{"compound": "Cs2PdHgI5Cl", "space_group": "Fmm2, no. 42", "method": "PW91", "remark": "doubtful", "directionally averaged hole effective mass (harmonic mean) [m_0]": 1.110}
{"compound": "In3PAsSb", "system": "(100) film, about 9 Å thick ({100} on the underlying tetragonal axes), with N for the outermost As", "method": "DFT (PBE)", "mean nearest-neighbor separation [angstrom]": 2.541, "vertical height h between the lowest and highest atoms [angstrom]": 7.333, "separation between a replacement atom and the closest atom in the rest of the thin film [angstrom]": 2.118}